When H3PO4-promoted Si–N hydrolysis of the silicon nitride model cluster Si(NH2)3-N(SiH3)2 in water (3 additional explicit water molecules, 1 M etchant, associative mechanism) is calculated with ωB97M-V/SMD//B3LYP-D4 (remark: this method missed its lab check; in ωB97M-V/SMD it lies below a neighboring minimum, so is no barrier from that side), the ΔG‡ of TS5 measured from the separated reactants (H-transfer step, 25 °C) is -47.7 kJ mol⁻¹.